Crystal; Symmetry; Case; Theory; Result
RuCuAl4; Cmmm; -1% biaxial strain in the (100) plane; r²SCAN; "a 4.442 Å; lattice parameter b 8.384 Å; lattice parameter c 4.418 Å; crystal density 5.501 g/cc; average nearest-neighbour interatomic distance 2.572 Å; minimum distance from Al to its nearest neighbors 2.559 Å"
ordered In0.5Al0.5P; R3m, no. 160; uniaxial strain ∥ [11-20]: -2.4%; r2SCAN+rVV10; volume per atom 22.6 A^3/atom